First-principles data

amorphous SiO2 surface with F at an areal density of 4.1 atoms/nm², C atom (bonded to 2 H, C and Si) of intact adsorbed (3-aminopropyl)triethoxysilane, θ = 0.69 nm⁻²; HSE06 ΔSCF on r2SCAN+rVV10 geometries (remark: not checked against measurements; one small patch, and a learned potential made the glass; the surface is metastable, as it has a lower form); core-level C 1s binding-energy shift (relative to C bonded to 2 H, C and Si in gaseous APTES): 0.41 eV
hydroxylated α-Al2O3(0001) surface with 15.3 bridging OH groups per nm², C atom (in C4H10AlO; bonded to H, O and 2 C) of the adsorbed product of the step O-H* + AlMe2(OiPr) → O-AlMe(OiPr)* + CH4, θ = 0.73 nm⁻²; HSE06 ΔSCF on r2SCAN+rVV10 geometries (remark: not checked against measurements; the product may have lower forms); C 1s core-level shift with respect to C bound to H, O and 2 C in gas-phase dimethylaluminum isopropoxide: -1.73 eV
surface-fluorinated (-111)-oriented monoclinic HfO2 (fluorine areal density 18.3 nm⁻²), C atom (bonded to N and 3 C; one of 2 alike) of intact adsorbed SiH2(NHtBu)2, θ = 0.76 nm⁻²; HSE06 ΔSCF on r2SCAN+rVV10 geometries (remark: not checked against measurements; the surface is metastable, as it has a lower form; a bond of the surface opens); core-level C 1s binding-energy shift (relative to C bonded to N and 3 C in gaseous SiH2(NHtBu)2): 0.03 eV
(0001)-oriented AlN with three-quarters of a monolayer of fluorine atoms, referenced to the topmost aluminum layer, C atom (bonded to H and 2 C) of intact adsorbed acetylacetone (enol), θ = 1.00 nm⁻²; HSE06 ΔSCF on r2SCAN+rVV10 geometries (remark: not checked against measurements; the slab has an unscreened polarization field; a bond of the surface opens); ΔE_B(C 1s) relative to gas-phase acacH (C bonded to H and 2 C): 0.77 eV